Simulation summary

Formula	Space group	System	Functional	Remark	Result
P substituting for Si at the coincidence interface of tetragonal WSi2(110) with Si-terminated 3C-SiC(111)	-	one solute atom per 0.71 nm², matched at 4:9 surface cells, rotated by 0.2°, SiC strained by -1.7% and -2.5%	RPBE	the same calculation in r2SCAN missed its lab check; an idealized interface, with no sites tried inside the SiC; includes a transfer of charge that parted faces wouldn't have	Rice-Wang ΔW_sep per solute, solute retained on the cleaved SiC surface (< 0 embrittling) -0.71 eV
HCHO(ads) on Br-precovered Mo(110) with an Br areal density of 6.2 × 10^14 cm⁻²	-	periodic surface cell of 1.12 square nanometres	r²SCAN+rVV10//rev-vdW-DF2	the same calculation in rev-vdW-DF2 missed its lab check on clean surfaces	adsorption energy, with more negative values meaning stronger binding -1.97 eV; adsorption energy difference from the bare surface (positive if weaker) 0.71 eV
BN	F-43m	vanadium (V, which isn't a vacancy) on B's site, net spin 0 μB at charge +2 and 1 μB at charge +1	DD-r²SCAN	such values missed their lab check	Franck–Condon shift d_FC in charge state +2, from the geometry of charge state +1 0.55 eV; Huang–Rhys factor S for relaxation in charge state +2 from the geometry of charge state +1 4.8; effective vibrational energy ħΩ of the charge +2 state along the +2/+1 configuration coordinate 104 meV; Franck–Condon shift d_FC in charge state +1, from the geometry of charge state +2 0.59 eV; Huang–Rhys factor S for relaxation in charge state +1 from the geometry of charge state +2 5.0; effective vibrational energy ħΩ of the charge +1 state along the +2/+1 configuration coordinate 109 meV
zinc-blende SiGe	F-43m	Ta on Si's site, an ordered alloy, charge 0, spin 1/2, about D2d symmetry, nucleus: Si with 4 Ge at 2.39 to 2.41 Å, 3.97 Å from the atom with the most spin, mean of 8 alike	PBEsol on HSE06 geometries	-	Voronoi atomic spin population ρ 0.015 electrons
amorphous oxide of In and Ga in the atomic ratio 1:1	-	In atom (bonded to 6 O at 2.06 to 2.49 Å), quenched, defect-free, sample ID 7	r²SCAN with semicore states	such values missed their lab check, which had only other elements; a learned potential made the glass	¹¹⁵In NMR quadrupolar coupling parameter C_Q 373 MHz
cubic AuAl2	#225	-	PBEsol + non-self-consistent spin-orbit coupling on rescaled r²SCAN geometries	-	bulk DOS at the Fermi level 0.302 states/(eV atom)
amorphous oxide of Ga and Zn in the atomic ratio 2:1	-	O atom (bonded to 3 Ga; 2.51 Å from the defect) at an O vacancy with one H 2.8 Å away (charge -1; as H on metal; the missing O was bonded to 2 Ga and 1 Zn; the metals nearest to the vacant site are Ga at 1.5 Å, Ga at 1.5 Å, Zn at 2.6 Å, Ga at 3.5 Å and Zn at 3.5 Å)	LAK on r²SCAN geometries	such values missed their lab check; a learned potential made the glass; metals trap two of the electrons	nuclear quadrupole coupling constant C_Q of ¹⁷O 4.51 MHz
aqueous oxidation of the Si-H bond of an edge SiH-H group on an H-capped ten-atom silicon cage modelling the Si(100) face, by H2O2 with HF	-	3 extra explicit H2O, preassociated etchant at 1 mol/L, concerted oxidation	ωB97M-V/SMD//B3LYP-D4	this method missed its lab check	in vacuo electronic energy contribution to the free energy of activation at 25 °C 86.3 kJ/mol; continuum solvation component of the Gibbs free energy barrier at 25 °C 2.7 kJ/mol; ΔZPE term of the free-energy barrier ΔG‡ at 25 °C -3.9 kJ/mol; thermal correction to ΔH‡ at 25 °C (ZPE not included) 1.0 kJ/mol; entropic contribution (−TΔS‡) to the Gibbs free energy of activation at 25 °C 52.0 kJ/mol
surface dissociation step CH2C(C)NCCHN* + * → CHC(C)NCCHN* + H* on Co/Si-terminated CoSi2(110)	-	-	RPBE//rev-vdW-DF2	-	E_TS − E_IS, with the adsorbed reactant as initial state 0.61 eV
(0001)-oriented β-Si3N4 with 6.0 NH2 and 6.0 NH surface species per nm²	-	band of the symmetric Si-N stretch of NH bonded to two Si (mixed with the skeletal bend at Si bonded to C, N and two O; antisymmetric Si-O stretch of O bonded to C and Si; the higher in wavenumber of 2 such; one mode per cell) at the reacting site after the step N-H* + Si(nPr)(OMe)3 → N-Si(nPr)(OMe)2* + MeOH, slab model with a cell area of 1.5 nm²	rev-vdW-DF2	the product may have lower forms	bond length averaged over the stretching bonds 1.738 angstrom
GaSb	-	point defect O_Sb, total magnetic moment 1 μB for q = 0 and 0 μB for q = -1, metastable configuration at q = -1	HISS	one charge is never the lowest (negative U)	mass-weighted atomic displacement between the relaxed 0 and -1 charge states 4.82 amu^½ Å; largest atomic displacement between the 0 and -1 charge states 0.49 angstrom
ZnO (wurtzite), Na content 4.17% and In content 4.17% of cation sites	-	σ = 0, Zn44Na2In2O48 SQS (one configuration), homogeneous P reversal, wurtzite → h-BN-like → inverted wurtzite	r²SCAN+rVV10	-	average volume per cation in the transition-state structure 22.84 Å^3; c/a ratio at the transition state 1.295; calculated VBM–CBM gap (at the transition state) 1.22 eV
a-In–Ga–Zn–O with cation ratio In:Ga:Zn = 3:2:1	-	Zn atom (neighbours O at 1.95, 1.96 and 1.97 Å; H at 1.85 Å; nearest metal Zn at 3.09 Å; 1.85 Å from the defect) at an O vacancy holding one H (charge +1; as H on metal; the missing O was bonded to 1 In, 1 Ga and 2 Zn; nearest metals In at 2.0 Å, Zn at 2.1 Å, Zn at 2.3 Å, Ga at 2.5 Å and In at 3.6 Å)	LAK ΔSCF on r²SCAN geometries	not checked against measurements; a learned potential made the glass; includes a lasting rearrangement of the glass; without the cell's charged background, about 0.2 eV higher per unit of positive charge	Zn 2p core-level shift (CLS) from the mean Zn binding energy in the pristine film 0.36 eV
cubic TaC	#225	magnesium interstitial migration	r²SCAN	-	QTAIM (Bader) net atomic charge of Mg at the saddle point 1.56 e; Mg magnetic moment at the saddle point 0 μ_B; saddle-point relaxation volume 20.9 Å^3; minimum Mg-C distance at the transition state 1.89 angstrom; minimum Mg-Ta distance at the transition state 2.21 angstrom
clean Ge(111)-2×2 with adatoms	-	reaction AlCl3(g) → AlCl2* + Cl* (dissociative adsorption; AlCl2 goes to the Ge rest atom and Cl to the Ge adatom) at an adatom and the nearest rest atom (bare Ge and bare Ge), 1.66 nm² cell	r²SCAN+rVV10	this method missed its lab check on barriers; the saddle may be that of another motion	energy barrier measured from the adsorbed state 0.87 eV; transition-state energy relative to the separated reactants -0.76 eV; reverse barrier 0.00 eV
SiH(OH)2-GeH3 + H2SO5 reaction in water (Si–Ge bond oxidation, cluster model of SiGe)	-	nonconcerted oxidation, 3 additional explicit H₂O, 1 M preformed etchant complex	ωB97M-V/C-PCM//B3LYP-D4	this method missed its lab check; ωB97M-V's barriers for Ge and SiGe are far above those from measured etch rates	ΔG‡ at 25 °C (maximum rise in G from the reactants or any prior minimum) 85.7 kJ/mol; log10(k_Eyring/s⁻¹) per bond at 25 °C with 1 mol/L pre-associated etchant -2.2
gas-phase reaction LaCp2(NEt2) → LaCp2 + NEt2	-	-	a collision-limit estimate on ωB97M-V//PBE0-D3(BJ)	not checked against measurements	upper-limit estimate of log10(k_∞ / s⁻¹) at T = 200 °C -18.4; upper-limit estimate of log10(k_∞ / s⁻¹) at T = 300 °C -11.6; upper-limit estimate of log10(k_∞ / s⁻¹) at T = 400 °C -6.8
initially bare anatase TiO2(001), after replacing 5.5 O per nm² by 2 Br each	-	1.28 nm² cell	r²SCAN+rVV10	a rebuilt layer, which a real surface needn't reach; from a provisional projection; the starting surface has a lower form	average ICOHP per intact Ti–O backbond prior to modification, for raised surface Ti coordinated to 3 added Br -6.04 eV; average ICOHP(Ti–O) after modification over the back bonds that remain intact for a lifted surface Ti bound to 3 added Br -6.27 eV
bare amorphous HfO2	-	O atom (in C2H3O2; bonded to C; accepting an H bond from O) of reacted acetic acid (split into C2H3O2 (on Hf) and H (on O)), coverage 0.84 per nm²	PBEsol ΔSCF on r²SCAN+rVV10 geometries	its lab check passed, but had no case like this; one small patch, and a learned potential made the glass; other products may be lower	O 1s binding energy (referenced to the vacuum level of the adsorbate-free surface, calibrated to one measured line) 537.04 eV; XPS chemical shift of O 1s from the substrate component 1.27 eV
pre-reactive complex for gas-phase ligand exchange between Ga(C2H5)(CH3)2 and Al(CH3)3 to form Ga(CH3)3 and Al(C2H5)(CH3)2	-	singlet spin state	ωB97M-V//ωB97X-D3(BJ)	not checked against measurements	enthalpy at 298 K with respect to the infinitely separated reactants -60.7 kJ/mol
Ti(N(CH3)2)4 adsorbed on Si-terminated C54-TiSi2(111) precovered with 5.5 I per nm²	-	1.82 nm² cell	r²SCAN+rVV10//rev-vdW-DF2	the same calculation in rev-vdW-DF2 missed its lab check on clean surfaces	adsorption energy, with more negative values meaning stronger binding -0.89 eV
cubic RhAl	#221	point defect Ru_Al	RPBE on r²SCAN geometries	-	local magnetic moment on Ru 1.13 μ_B
hexagonal Zr	#194	Mn in solid solution	RPBE on r²SCAN geometries	the same calculation in r2SCAN missed its lab check	activation energy for interstitial diffusion at equilibrium, referenced to the most stable site 1.11 eV
zinc-blende GaP	F-43m	Si on Ga's site next to a vacancy of P, charge -1, spin 1/2, about C1 symmetry, nucleus: Ga with 4 P at 2.36 to 2.37 Å, 3.99 Å from the atom with the most spin	PBEsol on HSE06 geometries	a lower, rearranged state exists; the isotropic part lacks core polarization	gallium-69 contact hyperfine constant 130 MHz; b(⁶⁹Ga) (axial hf term, A∥ = a + 2b) 5.82 MHz
bare (0001)-oriented cobalt surface	-	Ru atom (bonded to 6 C, and to 4 Co of the surface) of intact adsorbed RuCp2, surface coverage 1.19 nm⁻²	PBEsol ΔSCF on r²SCAN+rVV10 geometries	its lab check passed, but had no case like this; partly dissociated, with a bond stretched by over 18%; its calibration, in a metal, may not carry over; at best metastable, as a reacted form is lower; about the mean of a spin-split line; less sure for a transition metal in a compound	Ru 3d5/2 core-level binding energy relative to E_F (calibrated against one experimental peak) 279.66 eV
the reaction SiHOC(CH3)(CHC(CH3)(O))* → SiOC(CH3)(CHC(CH3)(O))* + H* on Ir(100)	-	-	harmonic transition-state theory on rev-vdW-DF2	this method missed its lab check on barriers; the barrier may be far too high, as the top wasn't joined to the reactant; no saddle, as the path falls straight to the products	log10 of the forward rate constant in s⁻¹ at 200 °C 8.4; log10 of the forward rate constant in s⁻¹ at 300 °C 9.4; log10 of the forward rate constant in s⁻¹ at 400 °C 10.0; log10 of the reverse rate constant in s⁻¹ at 300 °C, per site at unit coverages 4.8
GaN	-	Sc_Ga–B_Ga, charge +1, spin 1/2, about Cs symmetry, nucleus: Ga with 4 N at 1.92 to 2.03 Å, 5.22 Å from the atom with the most spin, mean of 2 alike	r²SCAN on HSE06 geometries	-	C_Q(⁶⁹Ga) 20.6 MHz; Voronoi atomic spin population ρ 0.000 electrons
a-In–Ga–Zn–O with cation ratio In:Ga:Zn = 1:3:6	-	Ga atom (bonded to 4 O; 3.67 Å from the defect) at an O vacancy (charge 0; the missing O was bonded to 2 Ga and 2 Zn; nearest metals Ga at 1.5 Å, Zn at 1.6 Å, Zn at 2.3 Å, Ga at 2.7 Å and Ga at 3.5 Å)	HSE06 on r²SCAN geometries	such values missed their lab check; a learned potential made the glass; the sign means little, as η is near 1	⁷¹Ga quadrupolar coupling constant C_Q -17.4 MHz
a shorted capacitor of tetragonal (P42/nmc) ZrO2 (100) between RuAl(110) electrodes	-	8 cation planes thick, clamped to the polar phase's lattice, pseudocubic indices, fourfold axis in the plane along the polar phase's long axis, CsCl-type RuAl strained to fit the film, abrupt single-domain model	RPBE on r²SCAN+rVV10 geometries	the same calculation in HSE06 missed its lab check	n-type Schottky barrier height Φ_Bn (mean of the two interfaces) 0.96 eV; two-interface average hole barrier Φ_h 3.17 eV
substitutional N on an O site near the amorphous HfO2/amorphous InGa3Zn2O8 interface	-	within non-crystalline InGa3Zn2O8, 0.6 Å from interface no. 1	TASK	one site in one model; shallow levels aren't counted; includes a wider rearrangement of the stack; a more oxidized form may be more stable	stable charge state at the VBM of amorphous InGa3Zn2O8 5 e; stable charge state with the Fermi level at the conduction band minimum of a-InGa3Zn2O8 -1 e
the transition state of the gas-phase protolysis InCl3 + CH3SH → In(CH3S)Cl2 + HCl	-	singlet path	ωB97X-D3(BJ)	-	unsigned imaginary frequency ν_i 310 1/cm; total Hirshfeld charge of the reactant 1 fragment -0.06 e
hydroxylated hexagonal La2O3(0001) at a coverage of 10.0 OH per nm²	-	band of the antisymmetric La-O stretch of OH bonded to three La (mixed with the bend of OH bonded to three La; one mode per cell) at the reacting site before the step O-H* + SiMe3(NMe2) → O-SiMe3* + HNMe2, slab model with a cell area of 1.2 nm²	rev-vdW-DF2	not checked against measurements; one of several forms of this termination; less sure, as it couples to atoms that were held	I_IR per cell (E ⊥ surface) 1.1 km/mol